DFT results

PBEsol run on Ta2Al3C4 in P63/mmc, -1% uniaxial strain along [1-100] finished: mean density of states in a window of roughly ±0.4 eV centred on E_F = 0.141 states/eV per atom, E(ε) − E(0) = 1.262 meV atom⁻¹, uniaxial stress σ (positive in tension) = -3.561 GPa
PBEsol run on Ru₂CoPtSi₈ in R3m finished: mean density of states in a window of roughly ±0.4 eV centred on E_F = 0.365 states/eV per atom
PBEsol run on TiCo₆Si₆ in P6/mmm finished: mean density of states in a window of roughly ±0.4 eV centred on E_F = 0.648 states/eV per atom, spin polarization ratio near the Fermi energy = -1.52 %, largest atomic spin magnetic moment = 0.238 μ_B
PBEsol run on WMoGe₂Si₂ in Cm, (001) biaxial strain, ε = -1% finished: mean density of states in a window of roughly ±0.4 eV centred on E_F = 0.171 states/eV per atom, E(ε) − E(0) = 4.856 meV atom⁻¹, half-trace of the in-plane stress tensor (compression negative) = -5.506 GPa